{"compound": "ordered Sc0.5Al0.5N", "space_group": "P4/mmm", "method": "PET-OMAD-S (machine-learned potential)", "volume [Å³/atom]": 9.9}